1. Ba₃SrAg₄Se₆ (#8), -1.5% biaxial strain parallel to (100), zero out-of-plane strain: B3PW91 calculated bandgap energy 2.36 eV
2. Ga₅Sb₂As₃ (#119): DFT-HSE06 calculated min. direct gap 0.821 eV; vs observed: GaAs0.6Sb0.4 (alloy, F-43m): band gap 0.95 eV (298 K, E0 transition; flash-evaporated films and bulk samples, optical measurement)